Simulation summary

At the HSE06 (on a learned potential's structures, which DFT didn't relax again where its forces were small, with any size correction from that potential's own relaxations, and in HSE06's lattice) level, Zn5Al18O32 [P-42m] (ion: Cu, by: interstitial, directions: 1) shows a HSE06 migration barrier of interstitial Cu along the lowest-energy path of 5.75 eV.